At the SevenNet-0 (machine-learned potential) level, Au substituting for Pt (next to 8 Al, 1 Cu, 4 Ni and 1 Pt) in Pt2Ni3CuAl6 (Cm) (1 in 6) shows a substitution energy of 1.37 eV.
According to DFT-PBEsol, Nb5Ru6Pd (Immm, no. 71) has a density of states within about 0.4 eV of the Fermi level of 0.775 states/eV per atom.
According to DFT-r2SCAN, a neutral H interstitial in SrCa2PbTe4 (P2/m) (32-atom cell) has a largest shift of a host atom of 0.201 Å.
At the r2SCAN+SOC level, the (001) surface of IrInO4 (P21/c) (13.1 Å film) shows an electron affinity of 5.84 eV.
At the DFT-r2SCAN level, a two-dimensional crystal of HfSnSe4 shows a work function of 6.18 eV.
According to DFT-r2SCAN, the (101) surface of Zr5VRu4 (P4/mmm) (12.7 Å film) has a work function of 3.65 eV.
According to HISS, a Ge atom occupying a Si lattice site (Ge_Si) (next to 5 Ni and 4 Pt) in PtNi3Si2 (P4mm, no. 99) (substituted fraction x = 1/8) has a density of states within about 0.4 eV of the Fermi level of 0.130 states/eV per atom.
At the DFT (LDA) level, a Nb atom occupying a Hf lattice site (Nb_Hf) (site 4 of 4) in Hf4TiV2N7 (R3m, no. 160) (dopant: Nb, 25%) (remark: not the ground state; doubtful) shows a density of states within about 0.4 eV of the Fermi level of 0.494 states/eV per atom.